Relaxed structures from a DFT study of an O vacancy holding one H in amorphous In-Sn-Zn oxide (In:Sn:Zn = 1:1:1)

They can include metastable forms and reference structures, such as a clean host or a free molecule. Learned potentials proposed many of the starting structures, and made any amorphous part.

A periodic cell (In20O90Sn20Zn20), relaxed in r2SCAN:
150
Lattice="12.3231 0 0 0 12.3231 0 0 0 12.3231" pbc="T T T"
O 5.392 9.894 0
O 10.378 10.754 0.143
O 0.792 10.486 0.151
Zn 10.366 2.455 0.435
Zn 2.505 11.382 0.428
Zn 8.766 11.883 0.366
In 5.366 5.215 0.583
O 7.596 4.805 0.776
O 2.186 1.171 0.909
O 5.279 3.144 0.861
O 10.681 5.924 1.089
O 5.615 7.317 1.091
O 2.387 8.253 1.098
O 8.472 8.302 1.116
O 11.915 0.248 1.245
In 7.284 2.695 1.182
In 4.293 1.308 1.404
O 8.9 1.324 1.367
O 2.543 4.856 1.434
O 11.712 8.565 1.446
O 6.263 0.593 1.565
Sn 11.725 10.606 1.716
O 11.594 2.999 1.816
In 8.788 6.301 1.773
O 3.71 11.227 1.919
In 5.761 10.73 1.968
O 7.955 11.038 2.02
Sn 0.672 1.638 2.203
Zn 11.412 4.811 2.495
In 2.247 6.688 2.482
O 4.954 5.244 2.765
Sn 7.692 0.503 3.038
Zn 8.603 9.373 2.956
Sn 5.581 7.32 3.198
O 6.466 9.154 3.282
Zn 2.833 9.933 3.297
O 0.806 10.025 3.283
O 10.518 10.295 3.286
O 4.098 1.822 3.421
O 7.34 2.71 3.38
In 3.298 3.897 3.397
O 7.365 6.198 3.39
O 0.185 6.32 3.375
O 3.697 8.077 3.398
O 1.428 2.954 3.546
In 11.553 8.184 3.543
O 9.711 4.763 3.605
O 9.563 7.611 3.622
O 0.5 0.546 3.984
O 6.094 11.938 4.089
O 9.155 0.781 4.287
In 6.202 4.413 4.291
O 2.545 5.698 4.301
In 9.239 2.933 4.582
In 11.957 11.078 4.736
O 3.288 11.164 4.776
Sn 8.926 6.148 4.932
Sn 4.438 0.534 4.965
Zn 0.687 5.474 5.052
O 5.452 6.58 5.148
Zn 6.509 10.226 5.121
Sn 0.779 2.098 5.327
O 11.144 2.531 5.308
O 4.371 3.95 5.275
O 8.375 10.503 5.347
O 11.505 8.803 5.614
O 7.714 4.637 5.706
In 3.367 6.869 5.818
O 2.342 8.733 5.859
O 2.826 1.517 6.011
O 8.126 7.664 6.025
O 1.023 3.939 6.097
O 5.278 9.114 6.088
In 8.963 0.132 6.285
O 5.63 1.737 6.337
O 10.415 5.662 6.271
O 10.811 11.367 6.363
In 9.566 9.243 6.471
O 8.711 2.292 6.558
Sn 3.532 10.177 6.575
Zn 0.669 8.22 6.718
O 4.901 11.659 6.672
O 1.332 6.348 6.821
Sn 6.248 7.476 6.829
Sn 4.082 2.955 7
O 0.331 1.158 7.092
Zn 10.786 2.272 7.218
In 7.295 3.541 7.562
O 4.432 6.935 7.659
O 2.033 11.345 7.701
O 7.622 11.84 7.747
O 5.292 4.102 8.045
Sn 1.093 4.673 8.026
Sn 5.82 0.421 8.089
Sn 2.031 1.018 8.128
O 2.382 3.114 8.145
Sn 10.298 5.438 8.231
Zn 11.298 11.683 8.208
O 6.919 6.222 8.313
O 7.068 8.941 8.301
O 10.074 0.856 8.382
O 11.593 3.645 8.395
O 3.559 9.475 8.491
O 9.786 10.049 8.474
O 4.027 1.271 8.574
O 9.671 7.357 8.563
O 0.634 8.685 8.596
O 6.87 1.91 8.97
O 8.79 4.254 8.963
Zn 5.256 9.211 9.212
O 11.979 5.958 9.255
Zn 11.065 8.723 9.294
Sn 7.982 10.619 9.334
O 2.394 5.512 9.425
In 4.812 5.743 9.396
Sn 1.893 10.199 9.435
O 5.902 11.143 9.522
Zn 1.403 7.15 9.564
Sn 7.858 7.478 9.559
O 12.29 10.956 9.691
In 8.8 1.472 9.921
O 1.166 1.202 9.982
Zn 12.039 2.628 10.15
O 5.718 7.771 10.457
O 6.09 4.67 10.77
O 2.21 8.605 10.76
O 8.225 9.129 10.751
O 2.893 11.32 10.814
O 8.388 11.944 10.773
Zn 5.402 2.716 10.986
Sn 8.128 4.503 11.041
O 8.623 6.425 11.044
O 10.747 1.434 11.088
Zn 2.736 1.536 11.085
O 3.444 3.326 11.064
O 11.337 8.155 11.126
Zn 4.878 11.462 11.128
O 0.505 3.903 11.345
O 7.659 2.548 11.383
O 10.024 3.962 11.447
In 11.84 12.029 11.382
In 11.391 5.561 11.492
O 4.594 0.958 11.62
O 3.899 6.07 11.552
Sn 2.27 4.801 11.653
O 0.973 6.43 11.82
In 4.05 8.143 12.032
Sn 0.734 8.391 12.243
Zn 9.829 8.831 12.152
Zn 6.908 8.54 12.276

A periodic cell (HIn20O89Sn20Zn20, charge +1), relaxed in r2SCAN:
150
Lattice="12.3231 0 0 0 12.3231 0 0 0 12.3231" pbc="T T T"
O 1.104 6.489 0.008
Zn 7.113 8.412 0.053
O 0.807 10.598 0.102
O 10.433 10.85 0.09
Zn 8.685 11.765 0.277
Zn 2.592 11.317 0.374
In 5.395 5.19 0.549
Zn 10.445 2.043 0.666
O 7.609 4.855 0.778
O 2.222 1.214 0.885
O 5.318 3.169 1.013
O 5.689 7.363 1.029
O 2.537 8.491 1
In 7.32 2.7 1.052
O 10.55 5.738 1.119
O 11.905 0.376 1.219
In 4.35 1.333 1.322
O 8.627 8.33 1.325
O 8.85 1.217 1.363
O 2.7 4.807 1.396
O 11.738 8.636 1.377
O 6.284 0.573 1.499
Sn 11.741 10.696 1.666
O 11.567 2.976 1.914
In 8.765 6.311 1.906
In 5.78 10.705 1.868
O 3.753 11.281 1.873
O 7.946 10.997 1.985
Sn 0.763 1.69 2.215
In 2.263 6.707 2.272
Zn 11.422 4.809 2.544
O 5.042 5.325 2.735
Sn 7.688 0.465 2.979
Sn 5.566 7.37 3.092
Zn 8.63 9.46 3.127
Zn 2.828 9.935 3.165
O 0.812 10.113 3.192
O 10.541 10.346 3.234
O 7.444 2.73 3.312
In 3.398 3.936 3.316
O 0.221 6.352 3.282
O 3.647 8.099 3.273
O 4.112 1.852 3.351
O 6.34 9.234 3.35
O 1.479 3.027 3.546
O 7.392 6.242 3.506
In 11.588 8.226 3.468
O 9.72 4.753 3.736
O 9.655 7.576 3.787
O 0.55 0.594 3.968
In 6.346 4.389 4.132
O 6.104 11.98 4.077
O 9.186 0.688 4.218
O 2.613 5.732 4.159
In 9.374 2.809 4.427
In 11.943 11.144 4.674
O 3.163 11.3 4.66
Sn 4.438 0.576 4.863
Zn 0.818 5.484 4.918
O 5.356 6.993 5.045
Sn 9.062 6.126 5.112
Zn 6.441 10.247 5.125
O 4.518 3.995 5.205
O 8.362 10.393 5.171
Sn 0.832 2.144 5.315
O 11.172 2.453 5.317
O 11.577 8.902 5.524
In 3.354 6.95 5.703
O 2.349 8.842 5.688
O 2.852 1.585 5.949
O 7.337 5.037 5.935
O 0.967 4.011 6.07
O 8.277 7.622 6.231
In 8.935 0.203 6.257
O 5.589 1.657 6.329
O 8.556 2.352 6.342
O 10.771 11.412 6.306
In 9.65 9.324 6.381
O 10.301 5.436 6.542
Sn 3.179 10.445 6.495
O 4.928 11.462 6.517
Zn 0.69 8.245 6.617
O 1.454 6.432 6.701
Sn 6.403 6.865 6.719
Sn 4.091 3.005 6.907
O 6.062 9.02 6.903
O 0.357 1.266 7.101
Zn 10.867 2.343 7.231
H 6.911 9.387 7.201
In 7.227 3.453 7.52
O 4.502 6.709 7.475
O 7.589 11.735 7.635
O 1.918 11.504 7.699
Sn 5.778 0.322 8.013
Sn 1.098 4.78 7.968
O 2.411 3.213 8.088
O 5.273 4.015 8.118
Sn 1.995 1.168 8.205
Zn 11.196 11.673 8.191
O 9.992 0.917 8.264
O 3.362 9.476 8.259
O 9.844 10.04 8.435
O 4.005 1.235 8.52
O 11.649 3.642 8.484
O 6.95 6.234 8.535
O 0.585 8.811 8.461
Sn 10.277 5.335 8.554
O 9.677 7.284 8.816
Zn 5.152 9.21 8.795
O 8.657 3.959 8.932
O 12.18 6.081 8.999
O 6.728 1.811 9.06
Zn 1.507 7.264 9.29
Zn 11.079 8.625 9.264
O 2.456 5.595 9.434
In 4.806 5.813 9.417
Sn 1.83 10.251 9.396
Sn 8.028 10.639 9.409
O 5.852 11.053 9.387
Sn 7.82 7.79 9.525
O 12.273 11.053 9.662
In 8.834 1.669 9.853
O 1.157 1.279 10.057
O 5.353 7.884 10.141
Zn 12.108 2.788 10.226
Zn 5.244 2.661 10.425
O 10.046 5.036 10.593
O 2.145 8.598 10.633
O 8.399 12.105 10.694
O 6.035 4.506 10.752
O 2.925 11.291 10.752
O 3.408 3.331 11.002
Sn 8.06 4.748 10.976
O 8.347 9.319 11.025
O 10.799 1.61 11.11
O 11.434 8.093 11.139
Zn 4.932 11.462 11.055
Zn 2.725 1.546 11.184
O 7.84 6.735 11.208
In 11.885 12.158 11.328
O 0.494 4.101 11.402
O 4.631 0.984 11.516
O 8.277 2.816 11.497
Sn 2.331 4.865 11.634
O 3.954 6.102 11.584
In 11.552 5.835 11.657
In 4.15 8.228 11.893
Sn 0.84 8.503 12.216
O 5.502 9.919 12.238
Zn 9.932 8.873 12.252

A periodic cell (HIn20O89Sn20Zn20, charge +1), relaxed in HSE06:
150
Lattice="12.3231 0 0 0 12.3231 0 0 0 12.3231" pbc="T T T"
O 1.072 6.5 0.018
Zn 7.121 8.401 0.021
O 0.797 10.593 0.099
O 10.44 10.861 0.11
Zn 8.675 11.757 0.257
Zn 2.605 11.252 0.375
In 5.461 5.244 0.558
Zn 10.504 1.969 0.722
O 7.638 4.865 0.746
O 5.358 3.139 0.766
O 2.222 1.225 0.942
O 5.696 7.374 1.029
O 2.522 8.481 0.991
In 7.373 2.728 1.052
O 11.927 0.368 1.239
O 10.545 5.741 1.164
In 4.347 1.316 1.348
O 8.621 8.333 1.334
O 8.85 1.222 1.361
O 11.751 8.643 1.393
O 6.285 0.603 1.483
O 2.578 4.797 1.491
Sn 11.762 10.692 1.671
In 5.767 10.7 1.832
In 8.771 6.33 1.936
O 3.755 11.281 1.878
O 11.588 2.958 1.958
O 7.913 11.014 1.957
Sn 0.776 1.678 2.257
In 2.242 6.717 2.314
Zn 11.423 4.807 2.575
O 5.031 5.278 2.698
Sn 7.66 0.467 2.965
Sn 5.551 7.367 3.082
Zn 8.605 9.481 3.118
Zn 2.826 9.947 3.2
O 0.807 10.139 3.198
O 10.548 10.35 3.213
O 4.133 1.884 3.329
O 7.439 2.759 3.274
O 0.232 6.375 3.314
O 3.629 8.081 3.262
O 6.251 9.245 3.311
In 3.374 3.954 3.372
O 7.352 6.253 3.46
In 11.567 8.231 3.472
O 1.487 3.006 3.586
O 9.717 4.731 3.778
O 9.679 7.493 3.793
O 0.548 0.592 3.993
O 6.078 11.992 4.035
In 6.351 4.412 4.132
O 2.621 5.745 4.206
O 9.101 0.688 4.254
In 9.381 2.795 4.42
In 11.905 11.158 4.66
O 3.163 11.326 4.679
Sn 4.433 0.589 4.833
Zn 0.826 5.51 4.963
O 5.356 6.966 5.024
O 8.344 10.246 5.022
Zn 6.426 10.262 5.092
O 4.549 3.961 5.191
Sn 9.104 6.103 5.162
Sn 0.841 2.147 5.335
O 11.17 2.392 5.322
O 11.569 8.93 5.514
In 3.364 6.978 5.717
O 2.381 8.872 5.706
O 2.865 1.607 5.911
O 7.367 5.062 5.91
O 0.908 4.014 6.101
In 8.959 0.321 6.33
O 5.595 1.61 6.257
O 8.575 2.419 6.327
O 8.312 7.6 6.255
In 9.622 9.361 6.343
O 10.722 11.43 6.28
Sn 3.191 10.478 6.514
O 4.962 11.422 6.485
O 10.336 5.43 6.578
Zn 0.699 8.27 6.605
O 1.469 6.448 6.712
Sn 6.416 6.87 6.691
Sn 4.142 2.962 6.904
O 6.072 8.993 6.896
O 0.397 1.273 7.11
Zn 10.937 2.376 7.249
H 6.905 9.391 7.18
In 7.257 3.481 7.531
O 4.519 6.743 7.452
O 7.619 11.623 7.541
O 1.928 11.521 7.711
Sn 5.829 0.301 7.947
O 5.311 4.06 8.02
Sn 1.141 4.785 7.979
O 2.448 3.214 8.055
Sn 2.029 1.182 8.209
Zn 11.187 11.656 8.174
O 10.017 0.94 8.258
O 3.37 9.518 8.272
O 4.04 1.211 8.416
O 9.848 10.021 8.409
O 11.684 3.651 8.524
O 6.937 6.272 8.511
O 0.595 8.821 8.453
Sn 10.324 5.333 8.582
O 6.913 1.741 8.832
O 9.714 7.26 8.84
Zn 5.155 9.161 8.782
O 8.663 4.044 8.929
O 12.218 6.073 8.995
Zn 1.525 7.263 9.294
Zn 11.097 8.618 9.264
O 2.497 5.6 9.416
In 4.785 5.81 9.371
Sn 1.824 10.253 9.391
Sn 8.028 10.602 9.38
O 5.881 11.063 9.351
Sn 7.867 7.786 9.476
O 12.274 11.058 9.658
In 8.826 1.637 9.847
O 1.156 1.279 10.031
O 5.239 7.839 10.145
Zn 12.119 2.788 10.268
O 10.051 5.035 10.617
O 2.11 8.611 10.637
O 6.009 4.567 10.723
O 8.421 12.069 10.654
O 2.903 11.285 10.751
Sn 8.053 4.754 10.924
Zn 5.153 2.799 10.986
O 8.358 9.325 11.021
Zn 4.913 11.45 10.997
O 10.8 1.588 11.136
O 3.263 3.314 11.085
Zn 2.652 1.5 11.238
O 7.824 6.735 11.156
O 11.428 8.096 11.156
In 11.856 12.125 11.328
O 8.171 2.812 11.421
O 0.463 4.125 11.442
O 4.566 0.951 11.553
In 11.523 5.84 11.704
O 3.91 6.066 11.693
Sn 2.286 4.87 11.752
In 4.126 8.196 11.901
Sn 0.828 8.501 12.219
O 5.463 9.914 12.218
Zn 9.923 8.89 12.255

A periodic cell (HIn20O89Sn20Zn20, charge +1), relaxed in r2SCAN:
150
Lattice="12.3231 0 0 0 12.3231 0 0 0 12.3231" pbc="T T T"
O 0.773 10.551 0.037
O 1.093 6.43 0.11
Zn 7.1 8.415 0.135
O 10.4 10.784 0.081
Zn 8.655 11.717 0.287
Zn 2.514 11.341 0.416
In 5.287 5.138 0.57
Zn 10.401 1.99 0.664
O 7.53 4.768 0.778
O 2.182 1.188 0.91
O 2.55 8.449 1.046
In 7.26 2.622 1.06
O 5.263 3.128 1.074
O 5.66 7.339 1.056
O 11.875 0.33 1.211
O 10.505 5.707 1.155
O 2.806 4.803 1.316
O 8.669 8.245 1.343
O 8.811 1.157 1.36
In 4.305 1.284 1.382
O 11.773 8.595 1.382
O 6.25 0.543 1.558
Sn 11.745 10.651 1.644
In 8.666 6.187 1.844
O 11.545 2.961 1.864
In 5.741 10.696 1.939
O 3.72 11.27 1.888
O 7.913 10.967 1.997
Sn 0.707 1.655 2.23
In 2.202 6.66 2.222
Zn 11.345 4.752 2.594
O 5.023 5.31 2.756
Sn 7.681 0.441 3.03
Sn 5.55 7.34 3.13
Zn 8.593 9.431 3.07
O 0.852 10.171 3.132
Zn 2.836 9.923 3.23
O 10.547 10.31 3.219
O 7.398 2.71 3.319
In 3.346 3.893 3.273
O 0.123 6.322 3.289
O 4.06 1.819 3.406
O 3.624 8.032 3.378
In 11.515 8.186 3.444
O 6.336 9.195 3.378
O 1.42 3.019 3.543
O 7.382 6.29 3.491
O 9.663 4.832 3.746
O 0.545 0.597 4.004
O 2.493 5.67 4.074
O 9.583 7.824 4.145
O 6.092 11.975 4.148
O 9.175 0.758 4.241
In 6.247 4.355 4.17
In 9.263 2.89 4.512
In 11.999 11.105 4.658
O 3.303 11.19 4.731
Sn 4.421 0.58 4.941
Zn 0.719 5.455 4.914
Sn 8.855 6.153 5.149
O 5.343 6.724 5.087
O 8.338 10.54 5.138
O 4.377 4.017 5.192
Zn 6.455 10.234 5.208
Sn 0.777 2.155 5.345
O 11.132 2.503 5.31
In 3.282 6.919 5.536
O 11.679 8.964 5.455
O 7.46 4.765 5.791
O 2.385 8.831 5.752
O 2.815 1.596 6.015
O 0.901 4.021 6.098
In 9.618 9.241 6.057
O 8.012 7.7 6.234
In 8.961 0.142 6.26
O 10.803 11.395 6.282
O 5.62 1.831 6.376
O 8.656 2.305 6.475
O 10.178 5.594 6.561
Zn 0.697 8.287 6.6
O 5.47 9.252 6.631
Sn 3.442 10.287 6.567
O 1.425 6.444 6.67
O 4.823 11.746 6.665
Sn 6.109 7.308 6.805
Sn 4.026 3.089 6.929
O 0.344 1.186 7.13
Zn 10.721 2.399 7.214
In 7.181 3.452 7.472
O 4.211 6.84 7.557
O 7.571 11.851 7.692
O 2.103 11.475 7.752
Sn 1.029 4.856 7.994
Zn 11.521 11.923 8.002
Sn 5.786 0.477 8.072
O 2.333 3.26 8.095
O 5.245 4.121 8.073
Sn 2.053 1.161 8.184
O 9.62 9.859 8.171
O 10.049 0.882 8.312
O 6.801 6.346 8.421
O 3.399 9.391 8.428
O 11.569 3.651 8.465
O 0.805 8.734 8.468
H 9.651 8.933 8.521
O 4.036 1.42 8.613
Sn 10.159 5.327 8.552
Zn 2.504 7.527 8.749
Zn 5.274 9.384 8.841
O 8.533 4.077 8.927
O 12.017 6.097 8.925
O 9.61 7.348 8.919
O 6.752 1.905 9.127
Zn 11.545 7.974 9.259
O 2.399 5.675 9.412
In 4.848 5.763 9.43
Sn 7.917 10.629 9.351
O 5.796 11.199 9.443
Sn 1.832 10.29 9.456
Sn 7.681 7.762 9.616
O 12.253 11.054 9.565
In 8.839 1.59 9.867
O 1.154 1.27 10.017
O 5.407 7.938 10.125
Zn 12.092 2.742 10.167
Zn 5.18 2.633 10.448
O 10 5.026 10.616
O 2.245 8.612 10.679
O 8.403 12.025 10.685
O 6.002 4.453 10.773
O 2.902 11.359 10.803
O 3.364 3.344 10.985
Sn 8.025 4.676 10.993
O 8.297 9.258 11.017
O 10.794 1.575 11.109
Zn 4.899 11.484 11.147
Zn 2.679 1.552 11.206
O 7.747 6.656 11.246
O 11.459 7.984 11.194
O 0.484 4.12 11.29
In 11.796 12.079 11.273
O 8.285 2.754 11.513
Sn 2.309 4.913 11.542
O 3.969 6.126 11.509
O 4.602 1.007 11.575
In 11.525 5.765 11.715
In 4.16 8.243 11.902
Sn 0.886 8.445 12.198
Zn 9.924 8.817 12.194
O 5.506 9.921 12.284

A periodic cell (HIn20O89Sn20Zn20, charge +1), relaxed in HSE06:
150
Lattice="12.3231 0 0 0 12.3231 0 0 0 12.3231" pbc="T T T"
O 1.08 6.417 0.1
Zn 7.095 8.38 0.098
O 0.769 10.53 0.054
O 10.407 10.773 0.111
Zn 8.648 11.697 0.291
Zn 2.512 11.336 0.434
In 5.306 5.137 0.557
Zn 10.455 1.918 0.722
O 7.547 4.782 0.736
O 2.199 1.179 0.951
In 7.302 2.647 1.03
O 5.312 3.122 1.007
O 2.546 8.399 1.039
O 5.658 7.322 1.058
O 10.497 5.684 1.171
O 11.901 0.3 1.254
O 8.796 1.16 1.34
O 2.767 4.786 1.344
O 8.662 8.223 1.327
In 4.325 1.312 1.379
O 11.804 8.583 1.41
O 6.237 0.524 1.551
Sn 11.762 10.625 1.66
In 8.661 6.178 1.837
O 11.594 2.936 1.88
In 5.738 10.684 1.913
O 3.725 11.23 1.898
O 7.898 10.977 2.008
In 2.198 6.643 2.231
Sn 0.732 1.629 2.269
Zn 11.334 4.731 2.611
O 5.024 5.292 2.742
Sn 7.651 0.461 3.015
Zn 8.589 9.421 3.042
Sn 5.543 7.328 3.122
O 0.845 10.195 3.155
O 10.547 10.287 3.213
O 7.398 2.71 3.286
In 3.331 3.899 3.299
O 0.127 6.323 3.299
O 6.322 9.186 3.35
Zn 2.837 9.94 3.266
O 4.083 1.829 3.4
O 3.624 8.022 3.378
O 7.377 6.277 3.473
In 11.501 8.168 3.458
O 1.438 2.989 3.578
O 9.658 4.805 3.759
O 0.534 0.598 4.037
In 6.244 4.337 4.145
O 2.502 5.679 4.089
O 9.577 7.798 4.142
O 9.122 0.768 4.242
O 6.095 12.005 4.161
In 9.236 2.887 4.551
In 11.962 11.109 4.654
O 3.325 11.21 4.755
Sn 4.427 0.598 4.949
Zn 0.731 5.476 4.935
Sn 8.84 6.133 5.138
O 5.342 6.731 5.079
O 4.397 4 5.177
Zn 6.45 10.244 5.17
O 8.342 10.528 5.16
O 11.115 2.483 5.323
Sn 0.761 2.163 5.366
In 3.281 6.956 5.525
O 11.652 8.961 5.461
O 7.496 4.692 5.735
O 2.399 8.864 5.764
O 2.831 1.614 6.015
O 0.854 4.028 6.112
In 9.594 9.206 6.051
In 8.956 0.123 6.25
O 7.991 7.679 6.207
O 10.811 11.432 6.285
O 5.624 1.834 6.374
O 8.654 2.276 6.5
O 10.15 5.611 6.559
Zn 0.704 8.312 6.6
O 5.459 9.275 6.607
Sn 3.452 10.316 6.587
O 1.436 6.456 6.662
O 4.824 11.771 6.681
Sn 6.083 7.351 6.787
Sn 4.051 3.097 6.92
O 0.376 1.203 7.142
Zn 10.716 2.41 7.233
In 7.194 3.452 7.471
O 4.203 6.865 7.536
O 7.584 11.865 7.707
O 2.128 11.5 7.779
O 5.266 4.15 8.037
Sn 1.04 4.865 7.989
Zn 11.537 11.96 8.007
Sn 5.798 0.491 8.072
O 2.356 3.284 8.057
O 9.605 9.857 8.144
Sn 2.084 1.187 8.18
O 10.069 0.908 8.356
O 6.772 6.41 8.395
O 3.395 9.412 8.431
O 11.571 3.669 8.478
Sn 10.172 5.35 8.54
O 0.807 8.757 8.469
H 9.658 8.942 8.508
O 4.058 1.448 8.605
Zn 2.499 7.537 8.751
O 8.508 4.181 8.895
O 12.024 6.113 8.871
O 9.62 7.363 8.904
Zn 5.257 9.385 8.884
O 6.774 1.91 9.113
Zn 11.565 7.972 9.282
Sn 7.902 10.611 9.329
O 2.401 5.679 9.408
In 4.853 5.782 9.414
O 5.8 11.214 9.437
Sn 1.835 10.3 9.462
Sn 7.706 7.778 9.577
O 12.271 11.073 9.576
In 8.833 1.541 9.89
O 1.186 1.291 9.992
O 5.347 7.917 10.135
Zn 12.092 2.723 10.173
Zn 5.167 2.645 10.479
O 9.996 5.064 10.603
O 5.996 4.47 10.743
O 2.224 8.624 10.686
O 8.4 11.985 10.678
O 2.892 11.346 10.82
Sn 8.02 4.689 10.941
O 3.345 3.344 11.013
O 8.31 9.249 11.005
O 10.816 1.535 11.148
Zn 4.888 11.481 11.138
Zn 2.668 1.55 11.224
O 7.722 6.659 11.189
O 11.464 7.97 11.215
O 0.482 4.129 11.277
In 11.776 12.034 11.293
O 8.272 2.773 11.459
O 3.956 6.1 11.535
O 4.587 1.001 11.583
Sn 2.301 4.909 11.56
In 11.515 5.74 11.74
In 4.145 8.218 11.908
Sn 0.886 8.426 12.207
Zn 9.916 8.814 12.18
O 5.49 9.902 12.277

A periodic cell (HIn20O89Sn20Zn20, charge +1), relaxed in r2SCAN:
150
Lattice="12.3231 0 0 0 12.3231 0 0 0 12.3231" pbc="T T T"
O 5.49 9.97 0.003
O 0.771 10.612 0.046
O 1.09 6.523 0.134
O 10.422 10.861 0.076
Zn 8.652 11.729 0.241
Zn 7.1 8.625 0.257
Zn 2.694 10.867 0.368
In 5.312 5.152 0.536
Zn 10.394 2.006 0.674
O 7.535 4.747 0.784
O 2.186 1.509 0.891
O 2.566 8.68 0.857
O 5.714 7.355 1.014
In 7.212 2.623 1.059
O 5.214 3.151 1.079
O 11.904 0.419 1.197
O 10.495 5.824 1.151
In 4.258 1.278 1.346
O 2.828 4.888 1.322
O 11.713 8.661 1.348
O 8.801 1.178 1.355
O 6.236 0.596 1.545
O 8.653 8.327 1.455
Sn 11.742 10.739 1.64
In 8.608 6.254 1.763
O 11.475 3.008 1.929
O 3.7 11.353 1.894
In 5.712 10.74 2.003
O 7.894 10.983 1.963
Sn 0.722 1.77 2.201
In 2.214 6.733 2.214
Zn 11.366 4.848 2.548
O 5.093 5.336 2.732
Sn 7.675 0.442 2.996
Sn 5.532 7.379 3.081
O 0.837 10.165 3.111
O 3.601 8.095 3.157
Zn 8.577 9.513 3.184
Zn 2.808 9.948 3.237
O 10.563 10.382 3.225
O 7.44 2.771 3.33
In 3.422 3.925 3.259
O 0.177 6.401 3.266
O 4.071 1.832 3.38
In 11.55 8.276 3.446
O 6.292 9.217 3.399
O 1.448 3.107 3.538
O 7.466 6.303 3.534
O 9.738 4.803 3.766
O 0.598 0.635 3.939
O 2.579 5.717 4.084
O 6.089 11.94 4.091
O 9.172 0.711 4.215
In 6.343 4.434 4.177
O 9.675 7.825 4.244
In 9.381 2.831 4.401
In 12.024 11.188 4.649
O 3.18 11.266 4.706
Sn 4.436 0.565 4.883
Zn 0.792 5.473 4.864
O 5.327 6.855 5.006
Sn 9.03 6.128 5.139
O 8.335 10.406 5.08
O 4.486 4.018 5.197
Sn 0.846 2.16 5.305
O 11.167 2.413 5.308
Zn 6.451 10.182 5.362
O 11.766 9.074 5.454
O 2.431 8.798 5.637
In 3.322 6.862 5.674
O 2.85 1.591 5.952
O 7.314 5.132 5.976
O 0.89 4.028 6.055
In 9.754 9.408 6.165
O 10.765 11.466 6.245
In 8.942 0.27 6.261
O 5.593 1.691 6.325
O 8.562 2.413 6.332
Sn 3.288 10.35 6.519
O 4.933 11.514 6.547
O 10.238 5.443 6.59
O 8.371 7.627 6.551
Zn 0.759 8.281 6.578
O 1.414 6.429 6.675
Sn 6.252 6.982 6.766
O 5.821 8.974 6.796
Sn 4.075 3.02 6.896
O 0.381 1.248 7.085
Zn 10.905 2.315 7.228
In 7.21 3.468 7.505
O 4.383 6.564 7.469
H 8.818 7.365 7.451
O 7.592 11.773 7.597
O 2.024 11.491 7.704
Sn 1.044 4.782 7.946
Sn 5.787 0.357 8.017
O 2.378 3.228 8.049
O 5.265 3.981 8.14
Sn 2.01 1.158 8.207
Zn 11.167 11.617 8.157
O 9.997 0.908 8.252
O 3.349 9.378 8.283
O 9.864 9.962 8.317
O 0.529 8.821 8.411
O 4.017 1.292 8.536
O 11.637 3.626 8.5
Sn 10.235 5.279 8.599
O 6.846 6.299 8.558
Zn 5.227 9.288 8.675
O 9.487 7.216 8.808
O 8.599 3.983 8.952
O 12.098 6.109 8.953
O 6.745 1.823 9.06
Zn 1.461 7.27 9.203
Zn 11.009 8.522 9.19
Sn 8.011 10.552 9.294
O 2.362 5.588 9.434
In 4.769 5.756 9.404
Sn 1.825 10.228 9.368
O 5.827 11.102 9.373
O 12.294 11.088 9.619
Sn 7.64 7.768 9.741
In 8.816 1.589 9.859
O 1.164 1.296 10.066
O 5.44 7.976 10.11
Zn 12.095 2.805 10.262
Zn 5.191 2.636 10.363
O 10.052 4.946 10.637
O 2.069 8.54 10.573
O 8.412 11.999 10.626
O 6 4.475 10.763
O 2.968 11.142 10.776
O 3.387 3.384 10.938
Sn 8.033 4.658 10.977
O 10.781 1.609 11.107
O 11.385 8.046 11.104
O 8.313 9.259 11.123
Zn 4.938 11.496 11.053
Zn 2.681 1.612 11.248
O 7.871 6.625 11.324
In 11.911 12.175 11.298
O 0.472 4.156 11.42
O 4.58 1.003 11.52
O 8.215 2.73 11.5
O 3.957 6.154 11.487
Sn 2.316 4.909 11.589
In 11.512 5.854 11.697
In 4.202 8.252 11.839
Sn 0.796 8.518 12.159
Zn 9.928 8.868 12.296
